tetragonal MgRhTi (P4/nmm)
functional: r2SCAN
density of states at the Fermi energy: 0.50 per eV per atom

orthorhombic Au4Pd3Sc (Immm)
functional: r2SCAN
average Bader volume per Sc atom: 9.8 Å3
average Bader volume per Pd atom: 16.7 Å3
average Bader volume per Au atom: 18.2 Å3

Zr3SnO (Cmcm)
functional: r2SCAN
main component Vzz of the EFG tensor at Sn: -6.82 ×10²¹ V/m²
EFG asymmetry parameter η at the Sn site: 0.87
main component Vzz of the EFG tensor at O: 1.88 ×10²¹ V/m²
EFG asymmetry parameter η at the O site: 0.78
magnitude of the O quadrupole coupling constant: 1.16 MHz
highest ν_NQR(O): 0.319 MHz

Ba2Pt3Sn5 (Ibam)
functional: r2SCAN
calculated band gap including spin-orbit coupling: 0.00 eV